Calculated properties

compound; space group; case; functional; remark; result; expt.
ordered Ba0.5Sr0.5O; C2/m; -3.6% biaxial epitaxial strain on (11-20), i.e. {110} referred to the cubic parent cell; DFT (PBEsol); -; "cell length a 6.278 Å; lattice constant b 3.853 Å; lattice parameter c 6.308 Å"; -
ordered RbLiSe0.5S0.5; P21/m; point defect v_S^×, 24-atom cell, chemical potentials of the pure elements; MS2; doubtful: it includes the strain energy of another functional's geometry; formation energy 4.72 eV; -
BSb; F-43m; (110) surface, 7.4 Å film; PET-OMAD-S (machine-learned potential); -; specific surface energy 1.29 J m-2; -
delta-gallium selenide; P63mc; two-dimensional crystal, 3 ML; PBE+D3(BJ); -; directionally averaged hole effective mass (harmonic mean) 1.784 m0; -
Hf2CSn MAX phase; P63/mmc; In substituting for Sn, 1 in 8; DFT (PBEsol); -; D(E) averaged from about 0.4 eV below to about 0.4 eV above E_F 0.332 states/eV per atom; -
(110)-oriented MnSb4 surface; C2/m; thickness t = 3.9 Å; DFT (PBE); -; "average nearest-neighbor distance 2.673 Å; z_max − z_min of the slab's atomic positions 3.615 Å; closest atom–atom distance 2.665 Å"; -
TaSi3C4; Cm; point defect v_Si^× (site 3 of 3), 24-site supercell; DFT (r2SCAN); -; maximum host-atom displacement 2.849 Å; -
MgMnZn2Cl8; -; sheet; DFT (PBEsol); -; ionization potential (IP) 6.42 eV; -
Ga5AlP2As4; R3; point defect v_P^× (next to 4 Ga), 24-atom cell, chemical potentials of the pure elements; PET-OMat-S (machine-learned potential); -; formation energy 3.08 eV; -
(110)-oriented CoCu2 surface; Fm-3m; thickness t = 3.9 Å; MEAM (force field); -; specific surface energy 0.82 J m-2; -
TlI; I4/mmm; neutral I interstitial, under +1% of biaxial strain in the (001) plane, 32-atom cell, I-rich; DFT (LDA); doubtful: it includes the strain energy of another functional's geometry; formation energy -0.04 eV; -
ordered Na0.5Li0.5Ta0.5Nb0.5O3; R3; -; DFT (PBE); -; "directionally averaged hole effective mass (harmonic mean) 2.551 m0; ΔH_mix relative to Li2TaNbO6 (R3) and Na2TaNbO6 (R3) 16.21 meV atom⁻¹"; -
ordered Cs0.5Rb0.5Sb2S4; P1; -; DFT (PBE); -; "mass density 3.691 g/cm^3; average nearest-neighbor distance 2.547 Å; cell length a 6.713 Å; lattice constant b 6.961 Å; lattice parameter c 9.656 Å; average distance from Cs to its 9 nearest neighbors 3.671 Å"; -
β-silicon nitride; -; point defect S_N (site 2 of 2), substitution level 1/16; PBE+D3(BJ); -; "calculated largest eigenvalue gap in the neighborhood of the Fermi level 3.188 eV; calculated energy separation between the highest filled and lowest empty states 0.000 eV"; undoped Si3N4 (amorphous): band gap = 5.0 eV (298 K)
GaAl5As3P3; Pmm2; -; HSE06@PBE; -; calculated E_g 1.97 eV; -
PbSb2O6-type CaSb2O6; P-31m; (11-20) surface, 10.5 Å film; PET-MAD-S 1.6 (machine-learned potential); -; specific surface energy 1.48 J m-2; -
TaVS4; P-6m2; point defect Nb_Ta, substitution level 1/4; PBE+D3(BJ); -; energy of substitution -0.02 eV; -
Mo2Se3Te; Cm; sheet, 2 layers; DFT (LDA); -; cleavage energy 0.25 J m-2; -
CoNi2Si6; P-3m1; -; DFT (PBE); -; "cell length a 3.820 Å; lattice parameter c 9.333 Å; mass density 4.854 g/cm^3; average nearest-neighbor distance 2.314 Å; closest atom–atom distance 2.286 Å"; -
Ga6NP2As3; Cm; point defect v_Ga^× (site 2 of 6), 36-atom cell, chemical potentials of the pure elements; DFT (r2SCAN); -; formation energy 4.16 eV; -
(10-10)-oriented thallium bismuth telluride surface; R-3m; thickness t = 7.9 Å; HSE03; doubtful: the step to a band edge, which was taken from another method's bands, may not hold here; calculated minimum direct band gap 0.397 eV; -
PbSiGe2; Pmn21; point defect Bi_Pb, dopant: Bi, 25%; DFT (PBEsol); -; D(E) averaged from about 0.4 eV below to about 0.4 eV above E_F 0.220 states/eV per atom; -
Nb3CN2; R32; point defect C_N^×, 24-site supercell; DFT (PBE); -; D(E) averaged from about 0.4 eV below to about 0.4 eV above E_F 0.439 states/eV per atom; -
ordered SnPbSe0.5S1.5; P4/mmm; -; PET-MAD-S 1.6 (machine-learned potential); -; enthalpy of formation -0.54 eV/atom; -